DFT results

| formula | space group | case | theory | remark | result |
|---|---|---|---|---|---|
| InGeSbTe4 | R3m, rhombohedral | - | LDA (VWN) | - | density of states within about 0.4 eV of the Fermi energy 0.323 states/eV per atom |
| vysotskite (PdS) | P42/m | - | r2SCAN meta-GGA | - | calculated gap between the highest occupied and lowest unoccupied levels 0.148 eV |
| LaCu2Si2 | I4/mmm, tetragonal | - | DFT (PBE) | - | density of states within about 0.4 eV of the Fermi energy 0.288 states/eV per atom |
| GaBP2(11-20) | P3m1, trigonal | 3.5 Å slab | DFT (PBEsol) | - | E_vac − E_CBM 4.39 eV |
| HfTiSi2 | P21/m, monoclinic | (100) biaxial strain ε∥ = +3%, ordered-cell indexing | DFT (PBEsol) | - | density of states within about 0.4 eV of the Fermi energy 0.407 states/eV per atom |
| TiVSi4(010) | Amm2, orthorhombic | 3.5 Å slab | DFT (PBE) | - | specific surface energy 2.01 J/m^2 |
| ZrCo6Si4Ge2 | P3m1, trigonal | - | DFT-LDA | doubtful: the average over energy may be far from the value at the Fermi level itself, and can even change the other way | density of states within about 0.4 eV of the Fermi energy 0.626 states/eV per atom |
| Ge3Si3N8 | Pm, monoclinic | - | DFT (PBEsol) | - | lattice constant a 7.822 angstrom; b 2.996 angstrom; unit cell dimension c 7.847 angstrom; conventional-cell β 119.9 degrees |